First-principles data

We ran r²SCAN-D4//ωB97X-D3(BJ) on the gas-phase dissociation IrCp(CO)(SMe2) → IrCp(CO) + Me2S (remark: not checked against measurements; a ground state's spin is unsure) and found that its dissociation energy at 0 K is 2.15 eV.
When a freestanding (111)-oriented Hf0.5Zr0.5O2 thin film 5 cation layers thick, cut from the ferroelectric orthorhombic Pca2_1 phase (polar axis c, Hf and Zr in alternate planes, at -1.5% biaxial strain, with 1 × (OH⁻ added on the positive face and H⁺ added on the negative face) per 44 Å² cell) is calculated with r²SCAN+rVV10 (remark: not checked against measurements), the d_avg(OH–cation) for 2-fold coordination at the negative polar surface is 2.19 angstrom and the average Bader charge of OH coordinated to 2 cations on the negatively polarized surface is -0.70 e.